DFT results

Task: estimate the HSE06 result for RbK(OH)Br in P2_1/m, No. 11.
Answer: computed direct band gap 5.12 eV and computed band gap with SOC 5.11 eV

Task: estimate the r2SCAN result for MnPd6Zn5 in Cmmm, No. 65.
Answer: stiffness matrix element C44 91.2 GPa, stiffness matrix element C55 83.7 GPa and stiffness matrix element C66 74.2 GPa

Task: estimate the r2SCAN result for Ti2VMo6 in C2/m, No. 12.
Answer: stiffness matrix element C46 24.7 GPa

Task: estimate the r2SCAN result for CeMgPt in P-62m, No. 189.
Answer: (ρλ)_max (worst transport axis) 22.3 ×10⁻¹⁶ Ω m² and charge-current spin polarization P_j -19 %